At the PET-OMAD-S (machine-learned potential) level, LaH2F (P6/mmm, no. 191) (-2% axial strain in the [11-20] direction) shows a strain energy of 1.836 meV per atom and a uniaxial tensile stress (negative in compression) of -1.679 GPa. According to MACE-MPA-0 (machine-learned potential), Ca3ZnF8 (calcium zinc fluoride) (Cmmm, no. 65) ((100) in-plane biaxial strain of -1.2%) has a strain energy of 2.288 meV per atom and a ⟨σ∥⟩ (tension positive) of -2.030 GPa.